{"compound": "V_C near the interface of SiO2 on polar 4H-SiC surfaces (interface model 3)", "system": "site bound to 4 Si in 4H-SiC, 1.2 Å from interface 1, where its (0001) silicon face meets SiO2", "method": "HSE", "remark": "one site in one model; the defect moves or rebonds away from this site", "net spin moment (charge state +2) [μB]": 0.00, "shortest distance across the vacancy, Si-Si (charge state +2) [Å]": 3.25}
{"compound": "O interstitial near the amorphous SiO2/amorphous InGaZnO4 interface", "system": "a-InGaZnO4, distance to interface 1: 4.7 Å, bonded neighbors at q = +2: 1 In, 1 O, 1 Zn, at q = -2: 1 Ga, 1 In, 1 Zn", "method": "HSE", "remark": "one site in one model", "net spin moment (charge state 0) [μB]": 0.00, "length of the O atom's shortest bond, to O (charge state 0) [Å]": 1.451, "intrinsic atomic orbital (IAO) charge of the O atom (charge state 0) [e]": -0.56}
{"compound": "an O vacancy near the interface of amorphous ZrO2 on amorphous SiO2", "system": "3.0 Å into the amorphous ZrO2 from interface 2, at a site bonded to 4 Zr", "method": "HSE", "remark": "one site in one model", "net spin moment (charge state +1) [μB]": 1, "shortest distance across the vacancy, Zr-Zr (charge state +1) [Å]": 3.31, "largest Hirshfeld spin of one atom, on Zr (charge state +1) [μB]": 0.41}
{"compound": "P_Si with additional H near the SiO2/Si(001) interface of model 3", "system": "7.7 Å from interface 1 on the Si side", "method": "HSE", "remark": "one site in one model; the passivant doesn't stay bonded at the defect", "net spin moment (charge state 0) [μB]": 0.00}